DFT results

Crystal	Symmetry	Case	Theory	Substitution energy [eV]
Al2 C1 N1 Zr4	P-3m1, No. 164	O(C) center, 1 out of 4	MACE-MPA-0 (machine-learned potential)	-3.17
gallium scandium aluminum nitride (Ga4ScAlN6)	Cm, No. 8	S(N) center (site 2 of 6), 1 out of 18	r2SCAN meta-GGA	3.19
Bi3 Se1 Te2	P3m1, No. 156	Br(Se) center (site 1 of 2), 1 out of 6	PET-OMat-S+D3(BJ) (machine-learned potential)	-0.36
Ti2HfCN2	I4/mmm	Pb substituting for Ti, 1 in 10	DFT (PBE)	7.60
Br1 Cu1 I1	P-4m2, No. 115	S(Br) center, 1 out of 8	PBE+D3(BJ)	1.31
C4 Si1 Sn3	P-43m, No. 215	Ga(Sn) center, 1 out of 12	PET-OMat-S (machine-learned potential)	-0.15
2H-calcium digermanide	-	Zn(Ge) center (site 2 of 2), 1 out of 16	DFT (PBEsol)	0.50
W4S7Se	P3m1	Nb substituting for W (site 1 of 4), 1 in 16	PET-OMat-S+D3(BJ) (machine-learned potential)	-0.82
tin platinum selenide (SnPtSe4)	P-3m1, No. 164	Cl(Se) center (next to 3 Pt), 1 out of 16	PBE+D3(BJ)	0.38
titanium molybdenum silicide (TiMoSi)	Ima2, No. 46	Ga(Si) center, 1 out of 8	r2SCAN meta-GGA	1.03
BaAu5 intermetallic	P6/mmm, No. 191	Ca(Ba) center, 1 out of 6	DFT (PBEsol)	0.25
cobalt nickel sulfide (CoNi2S4)	Fddd, No. 70	Al(Co) center, 1 out of 4	r2SCAN meta-GGA	-0.92